Computed values

- Mn<sub>2</sub>FeB<sub>2</sub> (P4/mbm): MACE-MPA-0 (machine-learned potential) lowest zone-centre optic mode frequency (negative when imaginary) 157.2 cm-1
- NbRhAl2 (P4/mmm): GGA-PBEsol lowest zone-centre optic mode frequency (negative when imaginary) 142.7 cm-1
- Co<sub>3</sub>PdNi<sub>2</sub> (P4/mmm): GGA-PBEsol lowest zone-centre optic mode frequency (negative when imaginary) 102.3 cm-1
- Y<sub>4</sub>IrAg<sub>3</sub> (P4/mmm): PET-OMat-S (machine-learned potential) lowest zone-centre optic mode frequency (negative when imaginary) 46.10 cm-1
- ZnIn8 (I4/mmm): GGA-PBEsol lowest zone-centre optic mode frequency (negative when imaginary) 24.56 cm-1
- La<sub>6</sub>PtSe<sub>5</sub> (C2/m): GGA-PBEsol lowest zone-centre optic mode frequency (negative when imaginary) 69.23 cm-1
- HfCrRuAl (F-43m): GGA-PBEsol lowest zone-centre optic mode frequency (negative when imaginary) 194.4 cm-1
- CsTiTe<sub>2</sub> (C2/c): GGA-PBEsol lowest zone-centre optic mode frequency (negative when imaginary) 29.97 cm-1